First-principles data

At the DFT (LDA) level, Li incorporated on the Ag sublattice (Li_Ag) (next to 2 Ag and 10 Au) in Au13Ag3 in Amm2 (1 in 6) (remark: doubtful) shows a D(E) averaged from about 0.4 eV below to about 0.4 eV above EF of 0.268 states/eV per atom.
According to SevenNet-l3i5 (machine-learned potential), the (010) surface of CdZn4Te5 in Cm (6.5 Å film) has a γ_surf of 0.22 J m⁻².
According to r²SCAN+SOC, the (010) surface of Pd3Au4Cu in C2/m (10.0 Å film) (remark: doubtful) has a D(E) averaged from about 0.2 eV below to about 0.2 eV above EF of 0.406 states/eV per atom.
According to DFT-PBEsol, a neutral Sn antisite on the Ti site (Sn_Ti) in TiMn4Sn in F-43m (24-atom cell) has a mean outward relaxation of the nearest neighbours around the defect of 0.026 Å and a maximum host-atom displacement Δr_max of 0.078 Å.
According to DFT-r2SCAN, a (100)-oriented Y2Co2Zn surface in Immm (6.1 Å film) has a calculated VBM–CBM gap of 0.00 eV.
According to DFT-PBEsol, a (101)-oriented YRhPO surface in P4/nmm (10.5 Å film) has a workfunction of 4.51 eV.
At the DFT-PBEsol level, ZrCoGa in P-62m shows a mean atomic volume of 15.1 Å3/atom.
At the DFT-PBEsol level, neutral interstitial C (C_i) in Pd6Sn2P in P31m (27-atom cell) shows a D(E) averaged from about 0.4 eV below to about 0.4 eV above EF of 0.343 states/eV per atom.
According to SCAN+rVV10, Si substituting for Ti in Ti2Ag in I4/mmm (1 in 18) has a D(E) averaged from about 0.4 eV below to about 0.4 eV above EF of 0.740 states/eV per atom.
At the DFT-PBEsol level, Pb substituting for Ga in Ba3Ga2Ge2 in Immm (1 in 10) shows a substitutional energy of 0.31 eV.
At the r²SCAN+SOC level, a (10-11)-oriented IrRh2In4 surface in R-3m (7.7 Å film) (remark: doubtful: it includes the strain energy of another functional's geometry) shows a γ_surf of 1.36 J m⁻².
According to PET-OMat-S (machine-learned potential), the (110) surface of SnS2 in I-42d (8.1 Å film) has a γ_surf of 0.49 J m⁻².
Experimentally, bulk FePt (P4/mmm) has a band gap of 0 eV (metallic, no gap). According to DFT-r2SCAN, the (100) facet of iron platinum (FePt) in C2/m (17.3 Å film) has a calculated VBM–CBM gap of 0.00 eV.
At the SevenNet-0 (machine-learned potential) level, Li2TaO3 in C2/m shows a bulk modulus B of 95 GPa.
At the BEEF-vdW level, Mg substituting for Zn (next to 4 Sc, 3 Zn and 4 Zr) in Sc2Zr3Zn2 in R3m (1 in 8) (remark: doubtful: the average over energy may be far from the value at the Fermi level itself, and can even change the other way) shows a D(E) averaged from about 0.4 eV below to about 0.4 eV above EF of 0.804 states/eV per atom.
At the r²SCAN+D3(BJ)-ATM+SOC level, a neutral Bi-on-Zr antisite in ZrBi in P213 (32-atom cell) shows a D(E) averaged from about 0.4 eV below to about 0.4 eV above EF of 0.491 states/eV per atom.
At the DFT (LDA) level, a (11-20)-oriented SrPb2Te3 surface in P-3m1 (11.5 Å film) shows an electron affinity χ of 3.84 eV.
At the r²SCAN+rVV10 level, Te substituting for Ge in post-perovskite MgGeO3 in Cmcm (1 in 6) shows a substitutional energy of 4.70 eV.
At the DFT-HSE06 level, Hg incorporated on the Ga sublattice (Hg_Ga) in RuCoGaGe in F-43m (1 in 8) shows a D(E) averaged from about 0.4 eV below to about 0.4 eV above EF of 0.216 states/eV per atom.
At the SevenNet-0 (machine-learned potential) level, Y2Cu2Te in P-6m2 shows a GH of 22.64 GPa, an isotropic Young's modulus in the Voigt–Reuss–Hill (VRH) scheme of 60.38 GPa, an elastic modulus C11 of 89.38 GPa, an elastic modulus C12 of 55.92 GPa, an elastic modulus C13 of 43.45 GPa and an elastic modulus C33 of 82.21 GPa.
At the DFT-r2SCAN level, Zn4Si4Bi6SbP in P1 shows a mean atomic volume of 28.4 Å3/atom.
At the DFT-r2SCAN level, Bi incorporated on the Pb sublattice (Bi_Pb) in Sc5Pb3 in P63/mcm (1 in 12) shows a substitutional energy of -0.25 eV.
According to vdW-DF3-opt2, the (110) surface of Y2ScInN4 in Pmm2 (8.4 Å film) (remark: doubtful: it includes the strain energy of another functional's geometry) has a γ_surf of 2.27 J m⁻².
According to PET-MAD-S 1.6 (machine-learned potential), BaMgBiF in P4/nmm has an E_f of -2.13 eV/atom.
At the SevenNet-l3i5 (machine-learned potential) level, Nb incorporated on the Mn sublattice (Nb_Mn) in manganese distannide (MnSn2) in I4/mcm (1 in 8) shows a substitutional energy of -0.38 eV.
At the HISS level, a (010)-oriented RbSbF3Br surface in P-1 (13.6 Å film) shows an electron affinity χ of 1.59 eV.
At the BEEF-vdW level, Ta incorporated on the Hf sublattice (Ta_Hf) in HfCo2Al in Fm-3m (1 in 8) (remark: doubtful: it includes the strain energy of another functional's geometry) shows a substitutional energy of 0.35 eV.
At the DFT-PBEsol level, the neutral La vacancy (V_La) in LaYGa2Al2 in P-3m1 (24-atom cell) shows a D(E) averaged from about 0.4 eV below to about 0.4 eV above EF of 0.600 states/eV per atom.
At the DFT-r2SCAN level, Cd incorporated on the In sublattice (Cd_In) in Sr3InCrO6 in R-3c (1 in 4) (remark: not the ground state; doubtful: the run may have ended in a false, metastable or unconverged electronic or spin state) shows a substitutional energy of 1.50 eV.
At the SevenNet-0 (machine-learned potential) level, NaSrLaF6 in P3 shows an elastic modulus C44 of 34.99 GPa and a Poisson's ratio (Hill) of 0.283.
According to PBEsol+DMFT, Fe incorporated on the Ti sublattice (Fe_Ti) in Sn2TiO4 in P42/mbc (1 in 4) has a largest screened d-shell local moment in the paramagnetic phase of 4.708 μB and a largest instantaneous d-shell magnetic moment of 4.736 μB.
At the DFT-PBEsol level, a neutral Co antisite on the Al site (Co_Al) (site 5 of 5) in CoPtNi3Al5 in P4mm (40-atom cell, from the pure elements) shows an E_form of 1.67 eV.